DFT results

Compound & Case & Theory & Remark & O 1s binding energy shift without final-state effects, relative to the O average in the defect-free film [eV] & O 1s binding energy shift without final-state effects, relative to the same atom in the absence of the defect [eV] \\
\hline
amorphous InGaZnO$_{4}$ cooled from the melt at 270 K/ps & O atom (bonded to 2 In and 2 Ga; 2.53 Å from the defect) at an O vacancy holding one H (charge -1; as H on metal; the missing O was bonded to 1 In, 1 Ga and 2 Zn; nearest metals Zn at 1.7 Å, Zn at 1.8 Å, Ga at 1.8 Å, In at 2.6 Å and Zn at 3.3 Å) & r²SCAN & not checked against measurements; a learned potential made the glass; it may ionize in a larger cell; metals trap two of the electrons, and in HSE06 such forms are almost never as stable as charge +1; without the cell's charged background, about 0.2 eV higher per unit of positive charge; with the core hole its sign may differ & 0.20 & -0.36 \\